Relaxed structures from a DFT study of the reaction Ru(chd)(CO)3* + O* → Ru(CO)3* + cyclo[CH(O)CH2CH2CHCHCH]* on Ru(10-15) precovered with 5.9 O per nm²

They can include metastable forms and reference structures, such as a clean host or a free molecule. Learned potentials proposed many of the starting structures, and made any amorphous part.

A slab (O10Ru100), relaxed in rev-vdW-DF2 with the first 50 atoms held:
110
Lattice="14.2115 0 0 -6.4626 11.9131 0 0 0 25" pbc="T T F"
Ru 7.378 0.919 6
Ru 6.086 3.301 6
Ru 4.793 5.684 6
Ru 3.501 8.067 6
Ru 2.208 10.449 6
Ru 0.273 0.148 6.134
Ru -1.02 2.53 6.134
Ru -2.312 4.913 6.134
Ru -3.605 7.296 6.134
Ru -4.897 9.678 6.134
Ru 4.793 1.058 6.803
Ru 3.501 3.441 6.803
Ru 2.208 5.824 6.803
Ru 0.916 8.206 6.803
Ru -0.377 10.589 6.803
Ru 11.899 0.287 6.937
Ru 10.607 2.67 6.937
Ru 9.314 5.053 6.937
Ru 8.022 7.435 6.937
Ru 6.729 9.818 6.937
Ru 2.208 1.198 7.607
Ru 0.916 3.581 7.607
Ru -0.377 5.963 7.607
Ru -1.669 8.346 7.607
Ru -2.962 10.729 7.607
Ru 9.314 0.427 7.741
Ru 8.022 2.81 7.741
Ru 6.729 5.192 7.741
Ru 5.437 7.575 7.741
Ru 4.144 9.957 7.741
Ru -0.377 1.338 8.411
Ru -1.669 3.72 8.411
Ru -2.962 6.103 8.411
Ru -4.254 8.485 8.411
Ru -5.547 10.868 8.411
Ru 6.729 0.567 8.544
Ru 5.437 2.949 8.544
Ru 4.144 5.332 8.544
Ru 2.852 7.714 8.544
Ru 1.559 10.097 8.544
Ru 11.25 1.477 9.214
Ru 9.957 3.86 9.214
Ru 8.665 6.242 9.214
Ru 7.372 8.625 9.214
Ru 6.08 11.008 9.214
Ru 4.144 0.706 9.348
Ru 2.852 3.089 9.348
Ru 1.559 5.471 9.348
Ru 0.267 7.854 9.348
Ru -1.026 10.237 9.348
Ru 8.669 1.618 10.016
Ru 7.38 4.021 10.033
Ru 6.061 6.369 9.985
Ru 4.805 8.761 10.025
Ru 3.499 11.152 10.019
Ru 1.578 0.843 10.124
Ru 0.275 3.237 10.122
Ru -1.006 5.606 10.141
Ru -2.302 8.004 10.138
Ru -3.598 10.389 10.145
Ru 6.075 1.752 10.804
Ru 4.794 4.146 10.826
Ru 3.488 6.516 10.82
Ru 2.197 8.921 10.795
Ru 0.928 11.295 10.799
Ru 13.189 0.976 10.925
Ru 11.878 3.351 10.923
Ru 10.572 5.749 10.938
Ru 9.316 8.143 10.94
Ru 7.981 10.495 10.933
Ru 3.474 1.872 11.622
Ru 2.168 4.275 11.619
Ru 0.877 6.641 11.618
Ru -1.711 11.431 11.621
Ru 10.571 1.105 11.747
Ru 9.326 3.521 11.717
Ru -0.397 9.021 11.652
Ru 5.415 10.651 11.733
Ru 8.041 5.858 11.788
Ru 6.724 8.32 11.79
Ru 0.928 2.043 12.289
Ru -0.324 4.403 12.359
Ru -1.62 6.816 12.366
Ru -2.896 9.232 12.37
Ru -4.225 11.633 12.377
Ru 8.106 1.224 12.508
Ru 6.72 3.676 12.508
Ru 5.35 5.981 12.536
Ru 4.094 8.423 12.459
Ru 2.797 10.784 12.498
Ru 12.566 2.07 13.12
Ru 11.259 4.578 13.145
Ru 7.331 11.792 13.127
O 6.981 6.866 13.197
Ru 10.021 6.958 13.155
Ru 8.71 9.375 13.158
Ru 1.579 8.635 13.291
Ru 0.291 10.884 13.29
Ru 5.348 1.378 13.418
Ru 4.106 3.784 13.356
Ru 2.897 6.166 13.363
O 7.115 2.288 13.842
O -1.294 3.789 14.001
O -3.841 8.723 14.039
O -5.245 11.183 14.037
O -2.531 6.299 14.066
O 4.314 2.403 14.646
O 2.042 7.446 14.604
O -0.648 11.735 14.586
O 3.309 4.923 14.709
